DFT results

1. m-HfO2, Sr_Hf-W_Hf, charge 0, atom: O with 1 W at 1.83 Å, 1 Hf at 2.21 Å and 1 Sr at 2.49 Å, 1.8 Å from the defect: PBEsol ΔSCF on r²SCAN geometries (remark: such values missed their lab check) core-level O 1s binding-energy shift (relative to the same site in the perfect crystal) 0.59 eV, core-level O 1s binding-energy shift (relative to the mean over O's sites in the perfect crystal) 0.35 eV
2. elementary step Ni(CH2CHCH)* → CH2CHCH* + Ni* on an Al/Ni-terminated NiAl(110) slab carrying 6.4 preadsorbed Al(CH3) per nm², 0.94 nm² cell: RPBE//rev-vdW-DF2 (remark: the layer rearranges into a higher form than its reference, and a lower one may exist; an adsorbed state may be short-lived) activation barrier from the adsorbed reactant 0.50 eV, reverse activation barrier from the separately adsorbed products 0.42 eV
3. AuAl2 (Fm-3m, No. 225), He bound to the Al vacancy, He next to 7 Al and 6 Au: r²SCAN vibrational energy ħω of He in the fixed host (lowest of three modes) 43 meV, vibrational energy ħω of He in the fixed host (middle of three modes) 59 meV, vibrational energy ħω of He in the fixed host (highest of three modes) 59 meV
4. cubic Y2O3 (Ia-3, No. 206), N_O-Si_Y, charge +3, spin 1/2, on the Y site with 6 O at a mean 2.28 Å, about C1 symmetry, nucleus: O with 3 Y at 2.17 to 2.19 Å, 2.99 Å from the atom with the most spin: HSE06 net p spin on the atom (in its PAW sphere) 0.020 electrons
5. O vacancy near the interface of HfO2 on SiO2 on Si(001), 0.8 Å into the amorphous SiO2 from interface 3, the second interface of SiO2 with HfO2, at a site bonded to 2 Hf + 1 Si: HSE06 (remark: one site in one model; one charge is only metastable; the defect moves or rebonds away from this site; not converged with the cell's size; this method missed its lab check; includes rebonding) mass-weighted displacement ΔQ between the charge states (+1/0) 11.5 amu^½ Å
6. Ir(111) (clean surface), Se atom (bonded to 2 H, and to Ir of the surface) of intact adsorbed H2Se, coverage 0.98 per nm²: r²SCAN+rVV10 (remark: at best metastable, as a reacted form is lower) bond length Se-H 1.48 Å, bond length Se-Ir (to the surface) 2.45 Å, height above the adsorbate-free surface's top heavy atom 2.5 Å
7. bare RuO2(110), ordered monolayer of the amine C12H27N (R-NH2 → RNH2*, R = dodecyl), 5.1 molecules per nm², 2 per cell: r²SCAN+rVV10 on rev-vdW-DF2 geometries (remark: this kind of calculation missed its lab check; r2SCAN+rVV10's magnetism here may be an artefact; such changes were mostly too negative; not every molecule is bonded to the surface; without spin, though the layer may be magnetic) change in work function on coating -1.42 eV
8. initially bare Ge(100), with buckled dimers (p(2×2)), after adsorbing 3.1 S per nm², removal of one surface atom as Ge(g), 1.28 nm² cell: HSE06//r²SCAN+rVV10 (remark: not checked against measurements; a rebuilt layer, which a real surface needn't reach; an upper bound) removal energy (at the easiest site found, with any ligands taken from the surface) 4.68 eV
9. (100)-oriented Si0.5Ge0.5 with a bare surface (tilted dimers, p(2×2) superstructure), B atom (in BCl2; bonded to 2 Cl, and to Ge of the surface) of reacted BCl3 (split into BCl2 (on Ge) and Cl (on Si)), coverage 0.82 per nm²: r²SCAN ΔSCF on r²SCAN+rVV10 geometries (remark: its lab check passed, but had no case like this; one random arrangement of the alloy; other products may be lower; less sure, as electrons probably drifted into a level that the hole pulls down) core-level B 1s binding energy (from the vacuum level of the adsorbate-free surface, calibrated to one measured line) 196.17 eV
10. (101) surface of α-cristobalite SiO2 with 4.9 Q³ silanols/nm², band of the bend of OH bonded to Hf and Si (one mode per cell) at the reacting site after the step B-O-H* + HfCl4 → B-O-HfCl3* + HCl (earlier: BCl3 binds at O-H and loses Cl as HCl, then H2O replaces the grafted group's Cl with OH, releasing HCl (twice)), 1.6 nm² cell: r²SCAN+rVV10 (remark: such values missed their lab check in r2SCAN+rVV10; the product may have lower forms) harmonic wavenumber 1030 cm-1, harmonic wavenumber with D in place of H 795 cm-1
11. diamond (C), Ge_C-C_i, charge +1, spin 1/2, about C1 symmetry, nucleus: C with 4 C at 1.47 to 1.58 Å, 2.24 Å from the atom with the most spin, mean of 2 alike: r²SCAN on HSE06 geometries (remark: in a test radical the isotropic part was over 25% off the all-electron value) isotropic ¹³C hyperfine coupling a 25.8 MHz, axial ¹³C hyperfine coupling b (A∥ = a + 2b) 3.42 MHz
12. InGaZnO4 (R3m) with Sn on 25% of the Zn sites (3.1×10²¹ cm⁻³), crystal with Ga and Zn in separate layers, periodic array of neutral dopants, at the undoped r2SCAN lattice, site symmetry m, no spin-orbit coupling: HSE06 on r²SCAN geometries (remark: not checked against measurements; the host is distorted throughout the cell; another form is close in energy, and other methods may prefer it; the valence band edge is ill-defined) calculated mean energy of the Sn s level in the gap (above the valence band edge) 2.75 eV, calculated bottom of the Sn s level in the gap (above the valence band edge) 2.57 eV, calculated top of the Sn s level in the gap (above the valence band edge) 2.96 eV, filling of the Sn s level in the gap 100 %, share on Sn of the Sn s level in the gap 34 %